orthorhombic Cd₂PbS₃ (space group Imm2) | SevenNet-l3i5 (machine-learned potential) (remark: without LO-TO splitting) | highest Γ-point phonon frequency 250 cm^-1
L12 Pt3Ga (space group Pm-3m), +4.5% uniaxial strain along [001] | revTPSS | calculated energy gap 0.0 eV
orthorhombic ordered Hf₀.₂₅Ti₀.₇₅O₂ (space group Cmmm), (100) plane strained biaxially by +3% | optB88-vdW | calculated minimum direct band gap 1.940 eV
orthorhombic FeTiLa₂O₆ (space group Amm2) | MACE-MPA-0 (machine-learned potential) (remark: without LO-TO splitting) | highest Γ-point phonon frequency 718 cm^-1
ZrPbBr₆, two-dimensional crystal, -1.5% in-plane biaxial strain | PBEsol | ionization potential 6.9 eV
AlNb4VN6 (space group P3m1) | MACE-MPA-0 (machine-learned potential) | mean atomic volume 10 Å^3/atom
tetragonal Sc₂Se₂Te (space group I4̄m2) | MS2 | hole conductivity effective mass (directional harmonic mean) 0.991 m₀
Mn3Fe2O5 (space group R-3m) | MACE-MPA-0 (machine-learned potential) | lowest optical phonon frequency at Γ (imaginary shown as negative) 61.11 cm^-1
hexagonal Lu₂Si₃O₉ (space group P6₃/mcm) | HSE06@PBE | calculated minimum direct band gap 6.528 eV
trigonal NiCo₄Rh (space group P3m1) | LDA | electronic density of states near the Fermi level (within about 0.2 eV) 1.351 states/eV per atom | spin polarisation of the electronic states near the Fermi level -37.43 % | maximum atom-resolved spin moment 1.648 μ_B
orthorhombic ReTa (space group Cmmm), under uniaxial strain of +0.5% in the [010] direction | r2SCAN | calculated energy gap 0.0 eV
trigonal Zn₂Hg₃CdO₆ (space group P3m1), at 12 GPa | r2SCAN | mean atomic volume 14 Å^3/atom
BaSrTi2O6 (space group P4mm), +2.4% uniaxial strain along [100] | PET-OMAD-S (machine-learned potential) | strain energy 4.836 meV/atom | axial stress under uniaxial loading (tensile positive) 5.265 GPa
anti-CdI2-type Ta₂C | PBEsol | electronic density of states near the Fermi level (within about 0.2 eV) 0.233 states/eV per atom | mean Fermi velocity ⟨vF⟩ 4.379 10⁵ m/s
orthorhombic SnCu₂SrSe₄ (space group Ama2) | PBEsol | ΔEf -0.7 eV/atom
monoclinic Ge₂InSbTe₅ (space group Cm), (100) plane strained biaxially by +3% | PBE (remark: doubtful: the k-points may have missed a band edge, or a crossing of bands) | electron effective mass m* 0.30 m₀